Calculated properties

## Ba3Zr2O7 [I4/mmm, #139]
HSE06 hybrid DFT results
calculated electronic band gap: 4.71 eV